Simulation summary

According to HSE12, TiPt2Al5 (#139) has a density of states within about 0.2 eV of the Fermi energy of 0.243 states/eV per atom. At the DFT-r2SCAN level, MgRhZn2O6 (#146) (at p = 5 GPa) shows a density of states within about 0.2 eV of the Fermi energy of 0.696 states/eV per atom. According to RPA@r2SCAN, Pt2Ni3Al5 (#123) has an enthalpy of formation of -0.7 eV atom⁻¹. At the HSE03 level, La2Hf2O5Se2 (#139) (under biaxial strain of +0.75% in the (001) plane) shows a theoretical band gap of 2.7 eV.